With r²SCAN on HSE06 geometries, we obtain for a nearest-neighbor Nb_Hf–Mg_Hf pair in monoclinic HfO₂ (charge state -2, total spin 1/2, approximate point group C1) a total spin population on the Hf atoms of 0.05 electrons, a total spin population on the Mg atoms of 0.00 electrons, a total spin population on the Nb atoms of 0.75 electrons and a total spin population on the O atoms of 0.20 electrons.

With PBEsol on HSE06 geometries, we obtain for a nearest-neighbor W_Hf–La_Zr pair in ordered Hf₀.₅Zr₀.₅O₂ (Pc, #7) (polar orthorhombic phase, Hf/Zr in alternating (001) planes, q = -3, S = 1, approx. C1 symmetry) a total spin population on the Hf atoms of 0.11 electrons, a total spin population on the La atoms of 0.01 electrons, a total spin population on the O atoms of 0.51 electrons, a total spin population on the W atoms of 1.32 electrons and a total spin population on the Zr atoms of 0.04 electrons.